{"compound": "PbZr₀.₂₅Ti₀.₇₅O₃/NaTa₀.₅Sb₀.₅O₃ heterostructure, strained to Ba₀.₅Pb₀.₅TiO₃ (001)", "method": "a dielectric-dependent hybrid with spin–orbit coupling", "remark": "this method failed a lab check: barrier for electrons", "electron barrier from the first layer into the second [eV]": 0.852}
{"compound": "In₀.₀₆₂₅Al₀.₉₃₇₅As/In₀.₁₂₅Ga₀.₈₇₅As₀.₁₂₅Sb₀.₈₇₅ heterostructure, strained to InP (001)", "method": "HSE06 with spin–orbit coupling", "electron barrier from the first layer into the second [eV]": 0.0742, "hole barrier from the first layer into the second [eV]": -1.22, "calculated first layer's gap [eV]": 1.66, "calculated second layer's gap [eV]": 0.517}
{"compound": "In₀.₈₁₂₅Ga₀.₁₈₇₅As/In₀.₄₃₇₅Al₀.₄₃₇₅Ga₀.₁₂₅As heterostructure, strained to InP (001)", "method": "HSE06 with spin–orbit coupling", "electron barrier from the first layer into the second [eV]": 0.566, "hole barrier from the first layer into the second [eV]": 0.305, "calculated first layer's gap [eV]": 0.421, "calculated second layer's gap [eV]": 1.29}
{"compound": "GaAs₀.₄₃₇₅Sb₀.₅₆₂₅/In₀.₅Al₀.₁₈₇₅Ga₀.₃₁₂₅As heterostructure, strained to InP (001)", "method": "HSE06 with spin–orbit coupling", "electron barrier from the first layer into the second [eV]": -0.306, "hole barrier from the first layer into the second [eV]": 0.544, "calculated first layer's gap [eV]": 0.693, "calculated second layer's gap [eV]": 0.931}
{"compound": "In0.6875Ga0.3125As/In0.25Al0.75As0.4375Sb0.5625 on In0.75Al0.25As(001)", "method": "HSE06 with spin–orbit coupling", "electron barrier from the first layer into the second [eV]": 1.21, "hole barrier from the first layer into the second [eV]": -0.128, "calculated first layer's gap [eV]": 0.405, "calculated second layer's gap [eV]": 1.49}
{"compound": "Si0.8125Ge0.1875/Si0.59375Ge0.40625 on Si(001)", "method": "HSE06 with spin–orbit coupling", "electron barrier from the first layer into the second [eV]": 0.0821, "hole barrier from the first layer into the second [eV]": -0.232, "calculated first layer's gap [eV]": 0.980, "calculated second layer's gap [eV]": 0.831}
{"compound": "In0.5Al0.1875Ga0.3125As/In0.875Al0.125P on InP(001)", "method": "HSE06 with spin–orbit coupling", "electron barrier from the first layer into the second [eV]": 0.278, "hole barrier from the first layer into the second [eV]": 0.364, "calculated first layer's gap [eV]": 0.931, "calculated second layer's gap [eV]": 1.57}
{"compound": "In0.3125Ga0.6875As0.1875Sb0.8125/In0.5Al0.5As0.625Sb0.375 on GaSb(001)", "method": "HSE06 with spin–orbit coupling", "electron barrier from the first layer into the second [eV]": 0.175, "hole barrier from the first layer into the second [eV]": 0.487, "calculated first layer's gap [eV]": 0.292, "calculated second layer's gap [eV]": 0.954}
{"compound": "Si₀.₁₅₆₂₅Ge₀.₈₄₃₇₅/Si₀.₈₇₅Sn₀.₁₂₅ heterostructure, strained to Si (001)", "method": "HSE06 with spin–orbit coupling", "electron barrier from the first layer into the second [eV]": -0.343, "hole barrier from the first layer into the second [eV]": 0.391, "calculated first layer's gap [eV]": 0.552, "calculated second layer's gap [eV]": 0.600}
{"compound": "CdSe/CdS₀.₆₂₅Te₀.₃₇₅ heterostructure, strained to ZnTe (001)", "method": "HSE06 with spin–orbit coupling", "electron barrier from the first layer into the second [eV]": 0.212, "hole barrier from the first layer into the second [eV]": -0.309, "calculated first layer's gap [eV]": 1.38, "calculated second layer's gap [eV]": 1.28}
{"compound": "Ge0.9375Sn0.0625/Si0.6875Ge0.3125 on Si0.5Ge0.5(001)", "method": "HSE06 with spin–orbit coupling", "electron barrier from the first layer into the second [eV]": -0.352, "hole barrier from the first layer into the second [eV]": 0.766, "calculated first layer's gap [eV]": 0.479, "calculated second layer's gap [eV]": 0.893}
{"compound": "CdTe/Zn₀.₂₅Mg₀.₇₅Te heterostructure, strained to CdTe (110)", "method": "HSE06 with spin–orbit coupling", "electron barrier from the first layer into the second [eV]": 0.691, "hole barrier from the first layer into the second [eV]": 0.424, "calculated first layer's gap [eV]": 1.27, "calculated second layer's gap [eV]": 2.38}
{"compound": "Ca₀.₅Pb₀.₅SnO₃/AgNbO₃ heterostructure, strained to SrTiO₃ (001)", "method": "a dielectric-dependent hybrid with spin–orbit coupling", "remark": "this method failed a lab check: barrier for electrons", "electron barrier from the first layer into the second [eV]": -1.40}
{"compound": "Ge/Si₀.₁₅₆₂₅Ge₀.₈₄₃₇₅ heterostructure, strained to Si₀.₂₅Ge₀.₇₅ (001)", "method": "HSE06 with spin–orbit coupling", "electron barrier from the first layer into the second [eV]": 0.0333, "hole barrier from the first layer into the second [eV]": 0.162, "calculated first layer's gap [eV]": 0.704, "calculated second layer's gap [eV]": 0.899}
{"compound": "In₀.₅₆₂₅Ga₀.₄₃₇₅As/Al₀.₃₁₂₅Ga₀.₆₈₇₅As₀.₁₂₅Sb₀.₈₇₅ heterostructure, strained to InP (001)", "method": "HSE06 with spin–orbit coupling", "electron barrier from the first layer into the second [eV]": 0.958, "hole barrier from the first layer into the second [eV]": -0.608, "calculated first layer's gap [eV]": 0.601, "calculated second layer's gap [eV]": 0.952}
{"compound": "Zn₀.₃₁₂₅Cd₀.₆₈₇₅Te/Zn₀.₂₅Cd₀.₂₅Mg₀.₅Te heterostructure, strained to Zn₀.₃₇₅Cd₀.₆₂₅Te (001)", "method": "HSE06 with spin–orbit coupling", "electron barrier from the first layer into the second [eV]": 0.441, "hole barrier from the first layer into the second [eV]": 0.359, "calculated first layer's gap [eV]": 1.40, "calculated second layer's gap [eV]": 2.20}
{"compound": "β-Al0.5In0.25Ga1.25O3/β-AlIn0.5Ga0.5O3 on β-Ga2O3(010)", "method": "a dielectric-dependent hybrid with spin–orbit coupling", "electron barrier from the first layer into the second [eV]": -0.194, "calculated first layer's gap [eV]": 5.17, "calculated second layer's gap [eV]": 5.14}
{"compound": "GaN/Al₀.₅₆₂₅Ga₀.₄₃₇₅N heterostructure, strained to GaN (10−10)", "method": "HSE06 with spin–orbit coupling", "electron barrier from the first layer into the second [eV]": 0.554, "calculated first layer's gap [eV]": 3.22, "calculated second layer's gap [eV]": 4.12}
{"compound": "Ge/Si₀.₇₈₁₂₅Ge₀.₂₁₈₇₅ heterostructure, strained to Ge (001)", "method": "HSE06 with spin–orbit coupling", "electron barrier from the first layer into the second [eV]": -0.592, "hole barrier from the first layer into the second [eV]": 0.415, "calculated first layer's gap [eV]": 0.716, "calculated second layer's gap [eV]": 0.539}
{"compound": "AlAs₀.₇₅P₀.₂₅/MgS heterostructure, strained to GaAs (110)", "method": "HSE06 with spin–orbit coupling", "remark": "this method failed a lab check: barrier for electrons", "electron barrier from the first layer into the second [eV]": 0.297}
{"compound": "PbTiO₃/CaSnO₃ heterostructure, strained to KTaO₃ (001)", "method": "a dielectric-dependent hybrid with spin–orbit coupling", "remark": "this method failed a lab check: barrier for electrons", "electron barrier from the first layer into the second [eV]": 0.597}
{"compound": "Ge/Si on Si0.625Ge0.375(001)", "lab value": "the interface of Ge with Si (amorphous): conduction band offset 0.5 eV (Si's edge is the higher, film, a-Si/a-Ge, from optical gaps and measured zero valence offset); the interface of Si with Ge: valence band offset 0.81 eV (Ge's edge is the higher, strained Ge on (001) Si)", "method": "HSE06 with spin–orbit coupling", "electron barrier from the first layer into the second [eV]": -0.628, "hole barrier from the first layer into the second [eV]": 0.854, "calculated first layer's gap [eV]": 0.649, "calculated second layer's gap [eV]": 0.875}
{"compound": "Al₀.₁₈₇₅Ga₀.₈₁₂₅N/Al₀.₆₈₇₅Ga₀.₃₁₂₅N heterostructure, strained to Al₀.₁₈₇₅Ga₀.₈₁₂₅N (0001)", "method": "HSE06 with spin–orbit coupling", "electron barrier from the first layer into the second [eV]": 0.615, "calculated first layer's gap [eV]": 3.60, "calculated second layer's gap [eV]": 4.54}
{"compound": "Si0.40625Ge0.59375/Si0.53125Ge0.46875 on Si0.75Ge0.25(001)", "method": "HSE06 with spin–orbit coupling", "electron barrier from the first layer into the second [eV]": -0.0458, "hole barrier from the first layer into the second [eV]": 0.132, "calculated first layer's gap [eV]": 0.834, "calculated second layer's gap [eV]": 0.920}
{"compound": "InAs/GaSb heterostructure, strained to In₀.₇₅Al₀.₂₅As (001)", "lab value": "the interface of GaSb with InAs: valence band offset 0.5 eV (GaSb's edge is the higher); the interface of InAs with GaSb: conduction band offset 0.88 eV (GaSb's edge is the higher, 300 K)", "method": "HSE06 with spin–orbit coupling", "electron barrier from the first layer into the second [eV]": 1.02, "hole barrier from the first layer into the second [eV]": -0.646, "calculated first layer's gap [eV]": 0.316, "calculated second layer's gap [eV]": 0.687}
{"compound": "In0.1875Al0.8125As/Al0.0625Ga0.9375Sb on In0.625Al0.375As(001)", "method": "HSE06 with spin–orbit coupling", "electron barrier from the first layer into the second [eV]": 0.149, "hole barrier from the first layer into the second [eV]": -1.12, "calculated first layer's gap [eV]": 1.68, "calculated second layer's gap [eV]": 0.708}
{"compound": "In₀.₁₂₅Ga₀.₈₇₅As/In₀.₀₆₂₅Al₀.₉₃₇₅As heterostructure, strained to In₀.₁₂₅Ga₀.₈₇₅As (001)", "method": "HSE06 with spin–orbit coupling", "electron barrier from the first layer into the second [eV]": 0.382, "hole barrier from the first layer into the second [eV]": 0.521, "calculated first layer's gap [eV]": 1.05, "calculated second layer's gap [eV]": 1.95}
{"compound": "In₀.₃₁₂₅Ga₀.₆₈₇₅As₀.₆₈₇₅P₀.₃₁₂₅/In₀.₅₆₂₅Al₀.₄₃₇₅P heterostructure, strained to GaAs (001)", "method": "HSE06 with spin–orbit coupling", "electron barrier from the first layer into the second [eV]": 0.318, "hole barrier from the first layer into the second [eV]": 0.641, "calculated first layer's gap [eV]": 1.24, "calculated second layer's gap [eV]": 2.20}
{"compound": "Zn₀.₁₈₇₅Cd₀.₈₁₂₅Se/Cd₀.₅Mg₀.₅S₀.₅Se₀.₅ heterostructure, strained to Zn₀.₃₇₅Cd₀.₆₂₅Se (001)", "method": "HSE06 with spin–orbit coupling", "electron barrier from the first layer into the second [eV]": 0.522, "hole barrier from the first layer into the second [eV]": 0.625, "calculated first layer's gap [eV]": 1.47, "calculated second layer's gap [eV]": 2.62}
{"compound": "Si₀.₃₇₅Ge₀.₆₂₅/Si₀.₉₃₇₅Ge₀.₀₆₂₅ heterostructure, strained to Si₀.₇₅Ge₀.₂₅ (001)", "method": "HSE06 with spin–orbit coupling", "electron barrier from the first layer into the second [eV]": -0.338, "hole barrier from the first layer into the second [eV]": 0.502, "calculated first layer's gap [eV]": 0.814, "calculated second layer's gap [eV]": 0.978}
{"compound": "GaAs/AlP heterostructure, strained to GaAs₀.₅₅P₀.₄₅ (110)", "method": "HSE06 with spin–orbit coupling", "electron barrier from the first layer into the second [eV]": -0.424, "hole barrier from the first layer into the second [eV]": 1.15, "calculated first layer's gap [eV]": 1.42, "calculated second layer's gap [eV]": 2.15}
{"compound": "Zn₀.₁₈₇₅Cd₀.₈₁₂₅Se/Zn₀.₁₈₇₅Mg₀.₈₁₂₅Se heterostructure, strained to Zn₀.₃₇₅Cd₀.₆₂₅Se (001)", "method": "HSE06 with spin–orbit coupling", "electron barrier from the first layer into the second [eV]": 1.04, "hole barrier from the first layer into the second [eV]": 0.653, "calculated first layer's gap [eV]": 1.47, "calculated second layer's gap [eV]": 3.16}